A 2D sheet of SiS₂ (P4₂/nmc) (4-layer-thick film) was studied in r2SCAN+D3(BJ) (remark: doubtful), where its hole mass (harmonic mean over directions) equals 0.625 m_e.

Within SCAN, Cs2Sn2Cl3Br3 (Amm2) is found to have a hole mass (harmonic mean over directions) of 0.177 m_e.

A 2D sheet of GeO was studied in PBEsol, where its hole mass (harmonic mean over directions) equals 2.121 m_e.

Within WC, a sheet of Hf3ZrS8 (P-3m1) (2 layers) is found to have a hole mass (harmonic mean over directions) of 0.247 m_e.

Within optB88-vdW, CuAgZn4In2Se8 (Amm2) is found to have a hole mass (harmonic mean over directions) of 0.120 m_e.

Within PBEsol, Ag₂SrO₂ (I4₁/amd) is found to have a hole mass (harmonic mean over directions) of 0.468 m_e.

MoWSe₂Te₂ (Cm) was studied in LDA, where its hole mass (harmonic mean over directions) equals 1.450 m_e.

InAl2Ga3N6 (Pm) was studied in PBE (remark: doubtful), where its hole mass (harmonic mean over directions) equals 0.482 m_e.

Cr₂F₃Cl₃ (R3) was studied in rev-vdW-DF2 (remark: doubtful), where its hole mass (harmonic mean over directions) equals 3.415 m_e.

Within PBE, YNbO4 (P21) is found to have a hole mass (harmonic mean over directions) of 1.747 m_e.

PbMg₂O₄ (Fd3̄m) was studied in LDA, where its hole mass (harmonic mean over directions) equals 1.610 m_e, its shear modulus (Hill average) equals 66.40 GPa, its Young's modulus (Hill average) equals 172.9 GPa, its elastic constant C11 equals 194.7 GPa, its elastic constant C12 equals 120.9 GPa and its elastic constant C44 equals 98.41 GPa.

Sn2PbMg3Se6 (C2/m) was studied in PBE, where its hole mass (harmonic mean over directions) equals 0.231 m_e, its shear modulus (Hill average) equals 28.27 GPa, its Young's modulus (Hill average) equals 72.23 GPa, its highest zone-centre vibration of the computed cell equals 216.8 cm⁻¹, its energy of mixing from PbMgSe2 and SnMgSe2 in the R-3m structure equals 0.610 meV/atom and its Poisson's ratio (Hill average) equals 0.277.

Within mBJ, AlGa₂BAs₄ (Pm) is found to have a hole mass (harmonic mean over directions) of 0.213 m_e.

In experiments on InP (F-43m), the hole mass is 0.6 m_e (zincblende). zinc-blende InP (F-43m) was studied in WC, where its hole mass (harmonic mean over directions) equals 0.105 m_e.

Within PBE, Zn₃Cd₃S₄Se₂ (P3m1) is found to have a hole mass (harmonic mean over directions) of 0.331 m_e.

HfZrGe2O8 (P422) was studied in revTPSS (remark: doubtful), where its hole mass (harmonic mean over directions) equals 2.041 m_e.

ZnCdMg₂S₄ (Pm) was studied in LDA, where its hole mass (harmonic mean over directions) equals 0.634 m_e.

Within r2SCAN, ScInO3 (R3c) is found to have a hole mass (harmonic mean over directions) of 1.964 m_e.

A sheet of MgZnBr4 (P2/m) (1 layer) was studied in PBE+D4, where its hole mass (harmonic mean over directions) equals 0.813 m_e.

Within PBEsol, Zr₃HfO₈ (P1) is found to have a hole mass (harmonic mean over directions) of 1.911 m_e, a shear modulus (Hill average) of 106.5 GPa, a Young's modulus (Hill average) of 273.7 GPa, a highest zone-centre vibration of the computed cell of 715.2 cm⁻¹, an energy of mixing from ZrO2 and HfO2 in the Pca21 structure of 0.170 meV/atom and a Poisson's ratio (Hill average) of 0.285.

Ga8TeSSe6 (Cm) was studied in GLLB-SC, where its hole mass (harmonic mean over directions) equals 0.340 m_e.

SnGeTi₂O₈ (P3) was studied in PBEsol (remark: doubtful), where its hole mass (harmonic mean over directions) equals 3.390 m_e.

A 2D sheet of Sn₂ZrSe₆ was studied in rSCAN, where its hole mass (harmonic mean over directions) equals 0.305 m_e.

Pb₆CdMg₅O₁₂ (I4mm) was studied in rVV10, where its hole mass (harmonic mean over directions) equals 1.232 m_e.

ZnCd₃TeSe₃ (Amm2) was studied in PBEsol, where its hole mass (harmonic mean over directions) equals 0.147 m_e and its energy of mixing from Cd3ZnTe4 and Cd3ZnSe4 in the Amm2 structure equals -2.060 meV/atom.

MoV₂O₈ (Cm) was studied in rVV10, where its hole mass (harmonic mean over directions) equals 2.697 m_e.

zircon (ZrSiO₄) was studied in PBE, where its hole mass (harmonic mean over directions) equals 2.416 m_e.

HgZn₂MgSe₄ (Pmm2) was studied in LDA (remark: doubtful), where its hole mass (harmonic mean over directions) equals 0.541 m_e.

Ti₂Pb₂O₅S (Amm2) was studied in PW91 (remark: doubtful), where its hole mass (harmonic mean over directions) equals 0.972 m_e.

Sn₄SeS₇ (P3m1) was studied in r2SCAN+rVV10, where its hole mass (harmonic mean over directions) equals 1.504 m_e and its energy of mixing from SnS2 and SnSe2 in the P-3m1 structure equals 3.275 meV/atom.

Within PBEsol, La₂OSe₂ (P2₁/c) is found to have a hole mass (harmonic mean over directions) of 0.710 m_e.

Within PBEsol, Sn₂Ba₂NaK₃O₈ (P1) (remark: doubtful) is found to have a hole mass (harmonic mean over directions) of 2.643 m_e.